Q: What does one-shot HSE06 on r2SCAN+rVV10 orbitals and geometries give for an unsupported (111) nanosheet comprising 5 cationic layers of orthorhombic Pca21-HfO2 (polar axis c, in-plane lattice relaxed, with areas as cut, with 1 × (OH⁻ added on the positive face and H⁺ added on the negative face) per 45 Å² cell) (remark: not checked against measurements)?
A: The surface energy γ (mean of both faces, relative to the crystal and free H2O at 0 K) is 0.92 J/m2, the energy measured from the monoclinic (P21/c) bulk and a reservoir of free H2O at 0 K is 329.5 meV per cation, the relative energy of the parent bulk polymorph, referenced to bulk monoclinic P21/c is 71.9 meV per cation and the H2O adsorption energy per pair of charges placed on the faces, relative to the clean slab (negative if exothermic) is -2.296 eV.

Task: estimate the HSE result for an indium–oxygen divacancy (V_In–V_O) in InGaZnO4 in #10 (Ga and Zn ordered in rows, charge 0, spin 1/2, on the In site with 6 O at a mean 2.19 Å and the O site with 3 In and 1 Zn at a mean 2.12 Å, about Cs symmetry, nucleus: Zn with 5 O at 1.97 to 2.20 Å, 2.02 Å from the atom with the most spin) (remark: the isotropic part lacks core polarization).
Answer: ⁶⁷Zn principal hyperfine coupling constant (smallest in magnitude) -13.6 MHz, middle ⁶⁷Zn A-tensor principal value (ordered by magnitude) -19.3 MHz and largest-magnitude principal value of the ⁶⁷Zn hyperfine tensor -19.8 MHz

Task: estimate the ωB97M-V//ωB97X-D3(BJ) result for the gas-phase dissociation SnF4(CO)⁺ (in loosely held pieces) → SnF4⁺ + CO (remark: not checked against measurements; DFT may falsely share the charge between the ion's pieces).
Answer: D(0 K) 1.90 eV

Task: estimate the r²SCAN result for a Ga atom (bonded to 4 O at 1.80 to 1.84 Å) in Ga2O3 in the amorphous phase (undefected host, quenched structure no. 4) (remark: such values missed their lab check; a learned potential made the glass).
Answer: ⁷¹Ga quadrupole coupling constant (C_Q) 13.9 MHz and quadrupole asymmetry parameter η 0.08

Q: What does ωB97M-V//r2SCAN+rVV10 give for the reaction FC6H4NH2* → FC6H4NH2 at a full inhibitor layer of FC6H4NH2 (bound by FC6H4NH2 + OH* → C6H5NF* + H2O; 3.6 per nm²) on amorphous Al2O3 with 7.2 OH per nm² (1.11 nm² cell) (remark: r2SCAN+rVV10 missed its lab check on layers' densities and losses; one patch of a glass that a learned potential made; the slab has a lower form)?
A: The reaction energy after desorption of the gaseous product is 1.55 eV.

Task: estimate the r2SCAN+rVV10 result for an unsupported (101) nanosheet comprising 8 cationic layers of orthorhombic Pca21-ZrO2 (polar c axis, bare surfaces) (remark: not checked against measurements; it may have no barrier to the lower form; only metastable).
Answer: separation of cation layers 1 and 2 (layer 1 at the face with positive polarization charge) 1.402 angstrom, separation of cation layers 2 and 3 (layer 1 at the face with positive polarization charge) 2.013 angstrom, separation of cation layers 3 and 4 (layer 1 at the face with positive polarization charge) 1.773 angstrom, separation of cation layers 4 and 5 (layer 1 at the face with positive polarization charge) 1.796 angstrom, separation of cation layers 5 and 6 (layer 1 at the face with positive polarization charge) 1.889 angstrom and separation of cation layers 6 and 7 (layer 1 at the face with positive polarization charge) 1.941 angstrom

Q: What does transition-state theory on optB88-vdW//r2SCAN+rVV10 give for the reaction O-H* + Ru(tmm)(CO)3 → O-Ru(CO)3(tmm·H)* (Ru(tmm)(CO)3 = tricarbonyl(trimethylenemethane)ruthenium) at a full inhibitor layer of (dimethylamino)trimethylsilane (bound by SiMe3(NMe2) + H* → SiC3H9* + C2H7N; 2.5 per nm²), less one molecule per cell, on amorphous Si2N2O functionalized with NH2 at 1.7/nm², OH at 3.4/nm² and NH at 3.4/nm² (1.18 nm² surface unit cell, gas-phase pressure of 10 Pa) (remark: not checked against measurements; its edge-sharing tetrahedra may be unusually reactive; one patch of a glass that a learned potential made; the product can fall back, so it assumes a further step that takes 1 s; the slab has a lower form; with estimated vibrations)?
A: The log10 of the net rate per site in s⁻¹ at 150 °C, ignoring competing reactions is -19.6, the log10 of the net rate per site in s⁻¹ at 250 °C, ignoring competing reactions is -18.5 and the log10 of the net rate per site in s⁻¹ at 350 °C, ignoring competing reactions is -17.8.

Task: estimate the HSE06 on r2SCAN geometries result for slip by 1/3[2-1-10] on (0001) in GaAs in P63mc (in the shuffle set) (remark: not checked against measurements; the cell has little or no gap).
Answer: unstable stacking fault energy γ_usf with in-plane relaxation also allowed 1255 mJ/m²

Task: estimate the r2SCAN+rVV10//rev-vdW-DF2 result for Al–I scission in adsorbed [MeC(NMe)2]AlI yielding surface-bound [MeC(NMe)2]Al and I fragments on Al/Co-terminated CoAl(110) (Me-amd: N,N'-dimethylacetamidinate) (remark: this method puts whole depositions too far uphill; a bond is so stretched that an adsorbate may be little more than its pieces; the slab's lower magnetic state isn't used).
Answer: ΔE of reaction with adsorbates at infinite separation -0.04 eV

Q: What does transition-state theory on optB88-vdW//r2SCAN+rVV10 give for the reaction [C4H10N]* + Ru(EtCp)2 → EtCp* + [C4H10N]Ru(EtCp) (Ru(EtCp)2 = bis(ethylcyclopentadienyl)ruthenium) at a full inhibitor layer of butylamine (bound by BuNH2 → C4H10N* + ½ H2; 6.1 per nm²) on bare Cu(111) (1.48 nm² cell, gas at 10 Pa) (remark: not checked against measurements; a surface atom is drawn up, over an unknown barrier; an inhibitor lifts off the surface, over an unknown barrier; from a constrained structure, not a true saddle; the final products' energy is unknown; with estimated vibrations)?
A: The log10 of the net rate per site in s⁻¹ at 150 °C, ignoring competing reactions is -58.7, the log10 of the net rate per site in s⁻¹ at 250 °C, ignoring competing reactions is -47.6 and the log10 of the net rate per site in s⁻¹ at 350 °C, ignoring competing reactions is -40.0.

Task: estimate the r2SCAN+rVV10 result for the etch step (*O)3SiF + HF(g) + HF(g) → (*O)2SiF2 + *OH + HF(g) (HF breaking the Si-O back bond, with a second HF as the proton's relay) on amorphous SiO2 with an OH coverage of 4.1 nm⁻² (Si site with initial d(Si–F) = 1.56 Å and d(Si–O) = 1.61, 1.62, 1.63 Å, 1.45 nm² supercell) (remark: one patch of a glass that a learned potential made; one site of one small amorphous model; the surface is metastable, as it has a lower form).
Answer: lower bound on the magnitude of the transition-state imaginary frequency 688 cm^-1

Q: What does optB88-vdW//r2SCAN+rVV10 give for HfCl4 adsorbed on a full inhibitor layer of acetylacetone (enol) (bound by Hacac → C5H7O2* + ½ H2; 2.4 per nm²) on clean Pt(111) (slab cell with a surface area of 1.67 nm²) (remark: not checked against measurements)?
A: The molecular adsorption energy (negative if bound) is -1.00 eV.